Calculated properties

Sn₃PtS₂Se₆, sheet by HSE03 (remark: doubtful: it includes the strain energy of another functional's geometry) -> alloy formation energy referenced to the corresponding Pt₂SSe₃ and Sn₂SSe₃ sheets -13 meV atom⁻¹
monoclinic Hf₂N₂O in C2/m by r2SCAN -> calculated direct band gap 2.657 eV
rhombohedral CdZnO₂ in R3m, (112̄0)-oriented surface, 3.4 Å thick film by PBE -> ionization potential (IP) 5.5 eV
layered hexagonal AlN, (112̄0)-oriented surface, 6.6 Å thick film by PBE -> surface energy per unit area 2.0 J m-2
tetragonal FeTe in P4/nmm, sheet, 3L by optB88-vdW -> magnetic moment 1.0 μB per atom
Mg3ZnO4 in Pm, neutral O vacancy (site 3 of 4), 32-atom cell, from the pure elements by PBE+D3(BJ) (remark: doubtful: it includes the strain energy of another functional's geometry) -> E_f 6.3 eV
orthorhombic V₂NbTa₂C₅ in Immm, (001)-oriented surface, 15.3 Å thick film by PBEsol -> calculated VBM–CBM gap 0.0 eV
orthorhombic InCl in Cmcm, (100)-oriented surface, 8.6 Å thick film by r2SCAN -> ⟨dNN⟩ 2.815 Å, extent of the slab's atomic coordinates along the surface normal 6.285 Å, minimum atomic pair distance r_min 2.697 Å
Bi3SbTe3Se3, sheet by LDA -> alloy formation energy referenced to the corresponding Bi₃SbTe₆ and Bi₃SbSe₆ sheets 14.29 meV atom⁻¹
monoclinic BiSb₃Te₆ in Cm, neutral vacant tellurium site (Vac(Te)) (site 3 of 6), vs. pure elements, 30 atoms/cell by PET-OMat-S (machine-learned potential) (remark: doubtful: it includes the strain energy of another functional's geometry) -> E_f 1.3 eV
tetragonal AlFeCo₂ in P4/mmm, molybdenum at the iron position (Mo(Fe)), 25% Mo doping by PBEsol -> lattice constant a 4.015 Å, avg. dopant–NN distance (8 neighbors) 2.483 Å, atomic volume change ΔΩ/Ω0 2.490 %
WMo2Si6 in C222, (001) surface, 13.2 Å film by PBE (remark: doubtful: it includes the strain energy of another functional's geometry) -> surface energy per unit area 1.9 J m-2